DFT results

Compound & Space group & System & Functional & Remark & Maximum zone-center phonon frequency (no LO-TO splitting) [cm^-1] \\
\hline
Ag₂BGaO₄ & I4̄ & +1.5% biaxial strain parallel to (001) & HSE06 hybrid DFT & without LO-TO splitting & 883 \\